Computed values

When bcc molybdenum with its (111) face coated by a thin layer of melt-quenched MoO₂ (layer of 43 atoms per nm², mean of 2 samples, 155 Å² surface cell) is calculated with r2SCAN + Boltzmann transport (remark: this method missed its lab check; a learned potential made the layer), the 1 - p (0 for a specular surface) is 0.745 and the dρ/d(1/t) per surface in the thick-film limit is 8.60 μΩ cm nm.

We ran DFT (r2SCAN) on a Ga atom (bonded to 4 O at 1.82 to 1.90 Å) (the lower in coupling of 2 such) in amorphous 2:2:1 indium-gallium-zinc oxide (defect-free, quenched sample 4) (remark: such values missed their lab check; a learned potential made the glass) and found that its ⁷¹Ga C_Q is -17.7 MHz and its EFG asymmetry parameter η is 0.83.